DFT results

Crystal, Symmetry, Theory, Remark, Highest phonon wavenumber at q = 0 (without LO–TO splitting) [cm⁻¹]
Li(NH3)B3H8, "Cc, #9", r2SCAN+rVV10, without LO-TO splitting, 3554
FeB-type TiSi, Pnma, DFT-r2SCAN, without LO-TO splitting, 464
Na2BaFeV2O8, "C2/m, #12", r2SCAN+U, has imaginary modes; without LO-TO splitting, 906
NiHfCl6 (nickel hafnium chloride), "P-31c, #163", r2SCAN+U+rVV10, without LO-TO splitting, 337